First-principles data

According to vdW-DF2, a neutral vacant Au site (next to 3 Ag, 6 Au and 2 In) in intermetallic Au$_3$AgIn [P3m1] (supercell size: 30 atoms) (remark: doubtful) has a DOS within ~0.4 eV of E$_F$ of 0.281 states/eV per atom.

At the DFT-PBEsol level, Ti$_3$Ni$_3$O$_8$ (titanium nickel oxide) [R$\bar{3}$m] (remark: doubtful) shows a DOS within ~0.4 eV of E$_F$ of 0.463 states/eV per atom, a spin polarization near E$_F$ of -84.32 % and a max. atomic spin moment m$_s$ of 1.332 μ_B.

At the DFT-PBE level, In6PSb5 [P-3m1] shows a DOS within ~0.4 eV of E$_F$ of 0.558 states/eV per atom.

At the WC level, Ti$_2$InC (titanium indium carbide) [P6$_3$/mmc] shows a DOS within ~0.4 eV of E$_F$ of 0.377 states/eV per atom.

At the DFT-PBE level, Heusler Co2MnGa [Fm-3m] shows a DOS within ~0.4 eV of E$_F$ of 0.591 states/eV per atom, a spin polarization near E$_F$ of 64.34 % and a max. atomic spin moment m$_s$ of 2.655 μ_B. In the lab, Co2MnGa (Fm-3m) shows an ordered moment of 3 μB (L21, for Mn).

At the DFT-PBE level, neutral O in an interstitial position in niobium phosphide [P$\bar{6}$m2] (supercell size: 36 atoms) shows a DOS within ~0.4 eV of E$_F$ of 0.272 states/eV per atom.

At the DFT-PBEsol level, a Mo-on-W substitution in C11b tungsten disilicide (biaxial ε$_∥$ = -2.4% on (001), doping level 1/9) shows a DOS within ~0.4 eV of E$_F$ of 0.148 states/eV per atom.

At the DFT-PBE level, intermetallic MgLa$_2$Ni$_2$ [P4/mbm] shows a DOS within ~0.4 eV of E$_F$ of 0.768 states/eV per atom.

At the DFT-PBEsol level, a neutral vacant Ta site (8-fold site) in Mn5Si3-type pentatantalum trisilicide (supercell size: 32 atoms) shows a DOS within ~0.4 eV of E$_F$ of 0.665 states/eV per atom.

According to PW91, an O-on-N substitution (next to 3 Hf and 3 Zr) in HfZrTiN$_3$ (hafnium zirconium titanium nitride) [P3m1] (1 of 12 replaced) has a DOS within ~0.4 eV of E$_F$ of 0.361 states/eV per atom.

At the DFT-PBE level, hafnium [Cmcm] shows a DOS within ~0.4 eV of E$_F$ of 0.908 states/eV per atom, a Drude ħω_p (rms average over x, y and z) of 4.153 eV and an orientationally averaged ρλ figure of merit of 13.90 10⁻¹⁶ Ω m².

According to DFT-PBEsol, a neutral Sn antisite on the Mg site in intermetallic Mg$_3$Sn [Pm$\bar{3}$m] (supercell size: 32 atoms) (remark: doubtful) has a DOS within ~0.4 eV of E$_F$ of 0.407 states/eV per atom.

According to DFT-PBEsol, a neutral vacant Y site in yttrium hexaboride [Pm$\bar{3}$m] (supercell size: 28 atoms) has a DOS within ~0.4 eV of E$_F$ of 0.062 states/eV per atom.

According to DFT (LDA), a neutral H interstitial in ZrTe2 [P-3m1] (under -0.75% of biaxial strain in the (0001) plane, 27-atom cell) has a DOS within ~0.4 eV of E$_F$ of 0.353 states/eV per atom.

According to DFT-PBE, Mn substituting for Ag in L12 AgPt3 [Pm-3m] (1 in 8) has a DOS within ~0.4 eV of E$_F$ of 0.901 states/eV per atom, a spin polarization near E$_F$ of 1.33 %, a total spin moment per cell of 4.428 μ_B and a max. atomic spin moment m$_s$ of 3.771 μ_B.

At the SCAN level, CsTiBr$_3$ (cesium titanium bromide) [P6$_3$/mmc] (remark: doubtful) shows a DOS within ~0.4 eV of E$_F$ of 0.507 states/eV per atom and a spin polarization near E$_F$ of 99.50 %.

According to DFT (r2SCAN), oP10-iron tetraboride has a DOS within ~0.4 eV of E$_F$ of 0.337 states/eV per atom.

At the DFT (r2SCAN) level, tantalum disilicide [P3$_1$12] shows a DOS within ~0.4 eV of E$_F$ of 0.283 states/eV per atom.

According to DFT (r2SCAN), a neutral vacant Ga site in CGaMo$_2$ MAX phase (supercell size: 32 atoms) has a DOS within ~0.4 eV of E$_F$ of 0.536 states/eV per atom.

At the DFT-PBE level, Fe substituting for Co in Co2NiSi6 [P-3m1] (25% Fe) shows a DOS within ~0.4 eV of E$_F$ of 0.323 states/eV per atom.

According to PBE+D3(BJ), neutral H in an interstitial position in La$_2$BiO$_2$ (lanthanum bismuth oxide) [I4/mmm] (supercell size: 25 atoms) has a DOS within ~0.4 eV of E$_F$ of 0.126 states/eV per atom.

According to WC, a Bi-on-Ir substitution in alpha-sodium iridate (doped with 25% bismuth) has a DOS within ~0.4 eV of E$_F$ of 0.382 states/eV per atom, a spin polarization near E$_F$ of -28.86 %, a total spin moment per cell of 1.966 μ_B and a max. atomic spin moment m$_s$ of 0.479 μ_B.

At the DFT (LDA) level, a Br-on-S substitution (site 3 of 4) in TaMo$_3$S$_8$ (tantalum molybdenum sulfide) [P$\bar{6}$m2] (1 of 24 replaced) shows a DOS within ~0.4 eV of E$_F$ of 0.326 states/eV per atom.

At the r2SCAN+D3(BJ) level, a neutral S vacancy (next to 3 W) in WVS4 [P-6m2] (24-atom cell) shows a DOS within ~0.4 eV of E$_F$ of 0.212 states/eV per atom, a spin polarization near E$_F$ of -47.60 %, a total spin moment per cell of 3.832 μ_B and a max. atomic spin moment m$_s$ of 1.001 μ_B.

At the DFT-PBEsol level, a neutral vacant S site in lautite (AsCuS) (supercell size: 24 atoms) shows a DOS within ~0.4 eV of E$_F$ of 0.113 states/eV per atom.

According to PBE+D3(BJ), an In-on-Sn substitution (next to 3 S and 3 Se) in S$_2$SeSn$_2$Te [P3m1] (1 of 8 replaced) has a DOS within ~0.4 eV of E$_F$ of 0.279 states/eV per atom.

At the r2SCAN+SOC level, Sr$_3$LaSi$_8$ (strontium lanthanum silicide) [R32] (remark: doubtful) shows a DOS within ~0.4 eV of E$_F$ of 0.329 states/eV per atom.

At the DFT-PBEsol level, intermetallic Ti$_3$Pd$_5$ [P4/mmm] shows a DOS within ~0.4 eV of E$_F$ of 0.758 states/eV per atom.

According to DFT (r2SCAN), a neutral Mn vacancy in MnFeNi [I4mm] (54-atom cell) has a DOS within ~0.4 eV of E$_F$ of 0.651 states/eV per atom, a spin polarization near E$_F$ of -1.40 % and a max. atomic spin moment m$_s$ of 3.396 μ_B.

According to DFT-PBE, IrRh2Al3 [C2/m] (remark: doubtful) has a DOS within ~0.4 eV of E$_F$ of 0.270 states/eV per atom.

At the rev-vdW-DF2 level, a neutral vacant Hf site in B1 hafnium nitride (supercell size: 32 atoms) shows a DOS within ~0.4 eV of E$_F$ of 0.277 states/eV per atom.

According to GFN1-xTB (tight binding), a neutral C antisite on the Ge site in CGeSi$_2$ [R3m] (supercell size: 28 atoms) has a DOS within ~0.4 eV of E$_F$ of 0.103 states/eV per atom.